Computed values

compound	symmetry	case	functional	remark	result
monoclinic B$_4$C (boron carbide)	Cm	Si at an interstitial site (Si$_{\mathrm{i}}$)	r2SCAN	the guest may have taken a host atom's site	Bader charge of the Si atom in charge state 0 2.54 e; Bader charge of the Si atom in charge state -2 2.73 e
YAG (YAG)	Ia$\bar{3}$d	Si at an interstitial site (Si$_{\mathrm{i}}$)	r2SCAN	-	Bader charge of the Si atom in charge state +4 3.28 e; Bader charge of the Si atom in charge state +2 1.80 e; Bader charge of the Si atom in charge state 0 0.42 e
t-zirconium dioxide	-	Si-for-O substitution (SiO)	r2SCAN	this charge state isn't settled	Bader charge of the Si atom in charge state +6 3.32 e; Bader charge of the Si atom in charge state +4 2.02 e; Bader charge of the Si atom in charge state -2 -1.22 e; Bader charge of the Si atom in charge state -3 -1.26 e; Bader charge of the Si atom in charge state -4 -1.30 e
amorphous SiO2 with 1.4 free OH per nm²	-	top Si atom (originally bonded to 4 O) carrying 1 hfac (the surface has 1 H on its O atoms), 1.45 nm² cell	r2SCAN+rVV10	a state may be metastable; one patch of a glass that a learned potential made; the site is in a strained three-membered ring; the surface is metastable, as it has a lower form	QTAIM charge of the Si atom 3.35 e; summed ligand Bader charge -0.85 e; Δz of the Si atom (positive outward) -0.31 Å; bond length from the Si atom to its nearest bonded surface atom 1.60 Å; no. of Si-surface bonds left 2
triclinic ordered Hf$_{0.5}$Zr$_{0.5}$O$_2$	P$\bar{1}$	Si-for-O substitution (SiO), an ordered alloy, on the 2i site with 1 Hf + 2 Zr + 1 O neighbours at a mean 2.20 Å	r2SCAN	-	Bader charge of the Si atom in charge state +6 3.28 e; Bader charge of the Si atom in charge state +4 1.95 e; Bader charge of the Si atom in charge state +2 0.80 e; Bader charge of the Si atom in charge state 0 -0.22 e; Bader charge of the Si atom in charge state -2 -1.25 e
α-antimony(III) telluride	-	Si-for-Sb substitution (SiSb)	r2SCAN+rVV10	-	Bader charge of the Si atom in charge state -1 0.45 e
zinc blende cadmium sulphide	-	Si at an interstitial site (Si$_{\mathrm{i}}$)	r2SCAN	the guest may have taken a host atom's site	Bader charge of the Si atom in charge state +4 2.67 e; Bader charge of the Si atom in charge state +2 1.78 e
CaF2	Fm-3m	Si on F's site	r2SCAN	-	Bader charge of the Si atom in charge state -2 -1.80 e; Bader charge of the Si atom in charge state -3 -2.41 e
monoclinic ordered In$_{0.125}$Al$_{0.875}$N	Cm	Si at an interstitial site (Si$_{\mathrm{i}}$), an ordered alloy	r2SCAN	the guest may have taken a host atom's site	Bader charge of the Si atom in charge state +4 3.13 e
rutile germania	P4$_2$/mnm	Si at an interstitial site (Si$_{\mathrm{i}}$)	r2SCAN	-	Bader charge of the Si atom in charge state +4 3.32 e; Bader charge of the Si atom in charge state +2 3.19 e
Si substituting for Ru in an amorphous SiO$_2$ capacitor with Ru(0001) electrodes and 1.1 additional O atoms per nm²	-	in the electrode's outer plane at interface 1, at a site bonded to 1 O + 9 Ru, 10.5×10¹³ per cm²	HSE06	one site in one model; run without spin	silicon Bader charge 0.39 e
monoclinic WO$_3$ (tungsten(VI) oxide)	P2$_1$/c	Si-for-W substitution (SiW)	r2SCAN	this charge state isn't settled	Bader charge of the Si atom in charge state +1 3.36 e; Bader charge of the Si atom in charge state -2 3.34 e
InSb (indium antimonide)	-	Si at an interstitial site (Si$_{\mathrm{i}}$)	r2SCAN+rVV10	-	Bader charge of the Si atom in charge state +2 0.19 e
GaN (gallium nitride)	-	Si-for-Ga substitution (SiGa)	r2SCAN	-	Bader charge of the Si atom in charge state +1 3.15 e
α-AlF3	R-3c	Si on F's site	r2SCAN	-	Bader charge of the Si atom in charge state +3 1.81 e; Bader charge of the Si atom in charge state +2 1.07 e; Bader charge of the Si atom in charge state +1 0.34 e; Bader charge of the Si atom in charge state 0 -0.55 e; Bader charge of the Si atom in charge state -1 -1.16 e; Bader charge of the Si atom in charge state -2 -1.88 e
rhombohedral ordered PbZr$_{0.5}$Ti$_{0.5}$O$_3$	R3m	Si at an interstitial site (Si$_{\mathrm{i}}$)	r2SCAN	this charge state isn't settled	Bader charge of the Si atom in charge state +4 3.10 e; Bader charge of the Si atom in charge state +2 2.41 e; Bader charge of the Si atom in charge state 0 1.42 e
monoclinic arsenic selenide	P2$_1$/c	Si-for-Se substitution (SiSe), on the 4e site with 2 As neighbours at a mean 2.43 Å	r2SCAN+rVV10	-	Bader charge of the Si atom in charge state +2 1.40 e; Bader charge of the Si atom in charge state +1 1.41 e; Bader charge of the Si atom in charge state 0 0.62 e; Bader charge of the Si atom in charge state -1 0.73 e; Bader charge of the Si atom in charge state -2 0.62 e
cubic ordered In$_{0.75}$Al$_{0.25}$As	P$\bar{4}$3m	Si at an interstitial site (Si$_{\mathrm{i}}$), an ordered alloy	r2SCAN+rVV10	the guest may have taken a host atom's site	Bader charge of the Si atom in charge state +4 1.18 e
A-type lanthana	-	Si at an interstitial site (Si$_{\mathrm{i}}$)	r2SCAN	-	Bader charge of the Si atom in charge state +4 3.27 e; Bader charge of the Si atom in charge state +2 1.90 e; Bader charge of the Si atom in charge state 0 0.79 e
rhombohedral perovskite LAO	-	Si-for-Al substitution (SiAl)	r2SCAN	-	Bader charge of the Si atom in charge state +1 3.32 e
cubic STO	-	Si-for-Ti substitution (SiTi)	r2SCAN	-	Bader charge of the Si atom in charge state +2 3.33 e; Bader charge of the Si atom in charge state 0 3.30 e
2H-molybdenum disulphide	-	Si-for-S substitution (SiS)	r2SCAN+rVV10	-	Bader charge of the Si atom in charge state 0 0.19 e; Bader charge of the Si atom in charge state -1 0.15 e; Bader charge of the Si atom in charge state -2 0.04 e
AlAs (aluminum arsenide)	-	Si at an interstitial site (Si$_{\mathrm{i}}$)	r2SCAN	-	Bader charge of the Si atom in charge state +2 0.06 e; Bader charge of the Si atom in charge state +1 -0.33 e; Bader charge of the Si atom in charge state 0 -0.53 e; Bader charge of the Si atom in charge state -1 -1.13 e
AlN (aluminum nitride)	-	Si at an interstitial site (Si$_{\mathrm{i}}$)	r2SCAN	this charge state isn't settled	Bader charge of the Si atom in charge state 0 -0.06 e